Calculated properties

| Crystal | Symmetry | Theory | Wavelength (dip in reflectance) [nm] | Reflectance (dip in reflectance) [%] |
|---|---|---|---|---|
| Li2RhPtCd2In2 | P-4m2 | DFT-r2SCAN | 470 | 41 |
| Mg$_4$NiGa | C2/c, no. 15 | DFT-r2SCAN | 520 | 69 |
| AgMg$_5$S$_6$ | C2/m, no. 12 | DFT-r2SCAN | 570 | 10 |
| YSc$_2$HfN$_4$ | P2/m, no. 10 | DFT-r2SCAN | 640 | 1 |
| La$_4$ScTe$_5$ | I4/mmm, no. 139 | r2SCAN+rVV10 | 520 | 16 |
| SrHg$_3$ | P6$_3$/mmc, no. 194 | DFT-r2SCAN | 550 | 46 |
| La4Pd12Al | Im-3m | DFT-r2SCAN | 660 | 44 |
| Ba2Ag3Zn4Sn | P-4m2 | DFT-r2SCAN | 740 | 64 |
| Sc$_6$TcTl$_2$ | P$\bar{6}$2m, no. 189 | DFT-r2SCAN | 580 | 40 |
| YNiZnGa$_2$ | I$\bar{4}$m2, no. 119 | DFT-r2SCAN | 570 | 38 |
| Sc$_2$TiNi$_3$ | Immm, no. 71 | DFT-r2SCAN | 520 | 46 |
| La$_2$ZnAl | Fm$\bar{3}$m, no. 225 | DFT-r2SCAN | 650 | 58 |
| CoPt$_2$O$_6$ | P$\bar{3}$1m, no. 162 | r2SCAN+U | 630 | 19 |
| Sc$_2$Al | I4/mmm, no. 139 | DFT-r2SCAN | 480 | 41 |
| La$_2$Pd$_4$InSn | P$\bar{3}$m1, no. 164 | DFT-r2SCAN | 550 | 31 |
| Ti$_2$TaZn | P4/mmm, no. 123 | DFT-r2SCAN | 740 | 50 |